First-principles data

* bare wurtzite ZnO(10-10), reaction BCl3 → BCl2* + Cl* (dissociative adsorption), 1.34 nm² cell: HSE06-D3(BJ)//r2SCAN+rVV10 calculated band gap of the thin slab before the reaction step (surface states included) 2.51 eV, vacuum-referenced highest occupied level of the unreacted slab -6.72 eV, lowest unoccupied energy level of the starting slab with respect to vacuum -4.21 eV, calculated thin-slab band gap with surface states for the activated complex 2.56 eV, calculated E<sub>LUMO</sub> − E<sub>HOMO</sub> of the thin slab with the products on the surface (surface states counted) 2.55 eV
* α-aluminum oxide, Al self-interstitial, net spin 0 μB at charge +3 and 1 μB at charge +2: HISS (remark: one charge is never the lowest (negative U); such values missed their lab check) E(q = +3, R<sub>eq</sub> of q = +2) − E(q = +3, R<sub>eq</sub> of q = +3) 3.36 eV, Huang–Rhys S of the final charge state +3 after a vertical transition at the geometry of charge state +2 52, effective phonon frequency ħΩ for charge state +3 in the +3/+2 configuration coordinate diagram 61 meV, effective phonon frequency ħΩ for charge state +2 in the +3/+2 configuration coordinate diagram 59 meV, luminescence band width at 0 K for capture of a hole by the defect with charge +2 0.97 eV